Calculated properties

* AgAlCl3Br in No. 1: DFT (r2SCAN) V/N 29.7 Å³/atom
* CdHgTe2 in No. 160: AM05 V/N 34.9 Å³/atom
* Ba5In in P4/mmm, +2.4% biaxial strain in the (100) plane: hybrid DFT (HSE06) lowest optical phonon frequency at Γ (imaginary shown as negative) 19.70 cm^-1
* Ca2Cu2AsSb in P-6m2, +2.4% biaxial strain in the (10-10) plane: DFT (PBEsol) (remark: without LO-TO splitting) highest optical phonon frequency at Γ 236 cm^-1
* beta-gallium(III) selenide: hybrid DFT (HSE06) computed band gap Eg 2.13 eV [experimental value: band gap = 2.04 eV (β, 77 K, indirect, electroabsorption)]
* VCr3B8 in P6/mmm: MACE-MPA-0 (machine-learned potential) E_f -0.47 eV per atom
* Sn3Te2Se in R32: DFT (r2SCAN) lowest optical phonon frequency at Γ (imaginary shown as negative) -103.1 cm^-1
* TaTe4 (tantalum tetratelluride) in No. 124, applied [110]–[001] shear of +1.12%: DFT (r2SCAN) energy relative to the unstrained structure 0.171 meV/atom, shear stress τ 0.158 GPa
* Cu2SnO2 in No. 15, using the Cu2PbO2 cell parameters: hybrid DFT (HSE06) computed min. direct gap 2.160 eV
* W4Se3STe4 in No. 8: r2SCAN+D3(BJ) V/N 23.2 Å³/atom
* InGaPBi in No. 156: r2SCAN+SOC V/N 28.7 Å³/atom
* CsRbIn2Br6 in Cm: DFT (PBEsol) lowest optical phonon frequency at Γ (imaginary shown as negative) 24.72 cm^-1, mean clamped-ion dielectric constant 3.103, zero-frequency electronic refractive index (directional average) 1.762
* CdPb3Se3Te in R3m: revTPSS (remark: doubtful: it relaxed to a cell whose proportions differ from the given one's by over 8%) V/N 30.6 Å³/atom
* B1 strontium sulfide, ε_[111] = +1.6%, uniaxial: AM05 energy relative to the unstrained structure 1.500 meV/atom, longitudinal stress in uniaxial tension (+) or compression (−) 1.121 GPa
* RbCsMgBr3Cl in No. 44: DFT (r2SCAN) mean clamped-ion dielectric constant 2.736, zero-frequency electronic refractive index (directional average) 1.654
* WMo2Cr in No. 216: DFT-LDA V/N 14.1 Å³/atom